DFT results

[DFT (r2SCAN)] Hf3Si [Pm-3n, No. 223], Zr dopant on a Hf site, 1 in every 24 substituted: substitution energy = -0.15 eV
[DFT (r2SCAN)] MgHfPt2Bi2 [Fdd2, No. 43], Zr dopant on a Hf site, 1 in every 4 substituted: substitution energy = -0.30 eV
[hybrid DFT (HSE06)] La2Ni3IrGe4 [Cmm2, No. 35], In dopant on a Ge site (next to 2 Ir and 2 Ni), 1 in every 12 substituted: substitution energy = 0.86 eV
[DFT (LDA)] zinc-blende GaSb [F-43m], Rh substituting for Ga, 1 in 16 (remark: doubtful: it includes the strain energy of another functional's geometry): substitution energy = 1.63 eV
[DFT (r2SCAN)] wolframite-type NiMoO4, Zr dopant on a Ni site, 1 in every 4 substituted (remark: not the ground state): substitution energy = -5.43 eV
[r2SCAN+SOC] Ti2Sn [P63/mmc, No. 194], Si dopant on a Ti site (11-fold site), 1 in every 24 substituted (remark: doubtful: it includes the strain energy of another functional's geometry): substitution energy = 1.74 eV
[DFT (r2SCAN)] Y4AsSe3 [Pm-3m], P substituting for Se, 1 in 12 (remark: doubtful): substitution energy = -0.25 eV
[DFT (r2SCAN)] SnPt4S10 [P-1, No. 2], Rh dopant on a Pt site (site 2 of 2), 1 in every 8 substituted (remark: doubtful: it includes the strain energy of another functional's geometry): substitution energy = 0.43 eV
[r2SCAN+rVV10] Ta2Co6B [Fm-3m, No. 225], N dopant on a B site, 1 in every 4 substituted: substitution energy = 0.83 eV
[DFT-PBEsol] chalcopyrite ZnSnSb2, Si dopant on a Sn site, 1 in every 8 substituted: substitution energy = 0.43 eV
[SOGGA] V3CrMn [C2/c, No. 15], Cu dopant on a Mn site, 1 in every 6 substituted (remark: doubtful: it includes the strain energy of another functional's geometry): substitution energy = 1.42 eV
[r2SCAN+D3(BJ)-ATM] Dion–Jacobson layered perovskite CsSr2Nb3O10, Ir dopant on a Nb site (6-fold site), 1 in every 6 substituted: substitution energy = 7.67 eV
[DFT (LDA)] Ba2In2O5 [Ima2, No. 46], Ga dopant on an In site (6-fold site), 1 in every 8 substituted (remark: doubtful: it includes the strain energy of another functional's geometry): substitution energy = -0.43 eV
[hybrid DFT (HSE06)] CuMn2Sn2 [P2/c], Sb substituting for Sn (6-fold site), 1 in 12 (remark: doubtful: it includes the strain energy of another functional's geometry): substitution energy = -0.16 eV
[hybrid DFT (HSE06)] Au12CuIn3 [P4/mmm], Pb substituting for In (site 1 of 2), 1 in 6: substitution energy = 0.99 eV
[PET-OMat-S (machine-learned potential)] Hf4Ir3Cu [Pmm2, No. 25], Zn dopant on a Cu site, 1 in every 4 substituted: substitution energy = -0.03 eV
[GAM] Zr3GeO8 [I-42m, No. 121], P dopant on a Ge site, 1 in every 4 substituted (remark: doubtful: it includes the strain energy of another functional's geometry): substitution energy = 0.33 eV
[DFT-PBEsol] PtN2 [Pa-3, No. 205], Au dopant on a Pt site, 1 in every 8 substituted: substitution energy = 2.80 eV
[SOGGA] CaLa3Bi4 [Pm-3m, No. 221], Sr dopant on a La site, 1 in every 12 substituted (remark: doubtful: it includes the strain energy of another functional's geometry): substitution energy = 1.03 eV
[r2SCAN+rVV10] CrIr7 [Fm-3m, No. 225], Co dopant on a Cr site, 1 in every 4 substituted (remark: doubtful: the cells may be in different spin or electronic states, so their differences needn't come from the stated change): substitution energy = 1.10 eV
[DFT-PBEsol] Co21Ga2B6 [Fm-3m, No. 225], C dopant on a B site, 1 in every 6 substituted: substitution energy = 0.93 eV
[DFT (LDA)] Mg2ZnO3 [P42/mmc, No. 131], Hg dopant on a Zn site, 1 in every 8 substituted (remark: doubtful: it includes the strain energy of another functional's geometry): substitution energy = 2.73 eV
[PET-OMAD-S (machine-learned potential)] In5Ga2P2As5 [Cm, No. 8], S dopant on a P site (next to 1 Ga and 3 In), 1 in every 6 substituted: substitution energy = -0.49 eV
[DFT-PBEsol] ZnIrF6 [R-3, No. 148], Sb dopant on an Ir site, 1 in every 4 substituted: substitution energy = -3.99 eV